Simulation summary

When a Zr atom (in C9H17N2Zr; bonded to 2 N and 5 C, and to 3 O of the surface) of the adsorbed product of the step O-H* + ZrCp(NMe2)3 → O-Zr(C5H5)(NMe2)2* + HNMe2 on ZrO2(001) (monoclinic, hydroxylated, bridging OH at 7.5 nm⁻²) (adsorbed at a surface density of 0.93 × 10¹⁴ per cm²) is calculated with PBEsol ΔSCF on r²SCAN+rVV10 geometries (remark: its lab check passed, but had no case like this; its calibration, in a metal, may not carry over; the product may have lower forms; less sure for a transition metal in a compound), the Zr 3d5/2 binding energy (referenced to the vacuum level of the adsorbate-free surface, calibrated to one measured line) is 185.71 eV.
When a Zr atom (bonded to 3 N and 5 C, and to N of the surface) of intact adsorbed ZrCp(NMe2)3 on uncovered, distorted (100) face of TaN in its cubic phase (adsorbed at a surface density of 0.65 × 10¹⁴ per cm²) is calculated with RPBE ΔSCF on r²SCAN+rVV10 geometries (remark: its lab check passed, but had no case like this; the thin slab distorts; the surface is metastable, as it has a lower form; the slab is probably too thin, so it may be 0.4 eV off; its calibration, in a metal, may not carry over; less sure for a transition metal in a compound), the Zr 3d5/2 core-level binding energy (CLBE, Fermi-level reference, aligned to one measured peak) is 180.44 eV.